Simulation summary

wadeite-type TiK2Si3O9 by HSE -> calculated least direct gap 5.18 eV
AlTaO4 (Pbcn) by HSE -> calculated least direct gap 5.05 eV